Computed values

Sn₂Ag₃Cu₃ in #25, (001)-plane biaxial strain: -1% | DFT (PBEsol) | lattice constant a 4.430 Å | lattice constant b 5.751 Å | lattice constant c 5.037 Å | density 9.727 g/cm³ | mean distance to the nearest neighbour 2.738 Å | shortest distance from Ag to its first shell of neighbours 2.737 Å
Pb2Sn2S2TeSe in Pmm2, +3% biaxial strain in the (001) plane, other dimensions held | DFT (PBE) | energy relative to the unstrained cell 14.50 meV/atom | mean in-plane stress, positive in tension 2.468 GPa
PtNiAlAs in Pmn21 | rSCAN | density of states within about 0.2 eV of the Fermi level 0.296 states/eV per atom
Co₃Pd in #65 | DFT-LDA (remark: doubtful: it includes the strain energy of another functional's geometry) | formation energy 0.14 eV/atom
NaInO in #123 | MACE-MPA-0 (machine-learned potential) | bulk modulus 61 GPa
lithium niobate in #12, +1.6% strain along the [100] axis, no transverse cell relaxation | DFT (PBE) | hole mass (harmonic mean over directions) 1.560 m_e
niobium nitride in #109 | DFT (PBEsol) (remark: without LO-TO splitting) | highest zone-center phonon 587 cm-1
TaP₂SbO₁₀ in #99 | DFT (PBEsol) | volume 15.2 Å³/atom
Al₃Ga₃As₅Sb in #156, (0001)-plane biaxial strain: -1% | PET-OMat-S (machine-learned potential) | lowest optical phonon at the zone centre (negative if imaginary) 36.53 cm⁻¹
ScInN2 in P4/mmm | DFT (PBEsol) (remark: doubtful) | hole mass (harmonic mean over directions) 0.523 m_e
Co₆MoW in #187, uniaxially strained by -2% along [112̄0] | vdW-DF2 | magnetic moment 0.23 μB/atom
GeSi₂O₆ in #5 | HSE06@PBE | calculated band gap 6.69 eV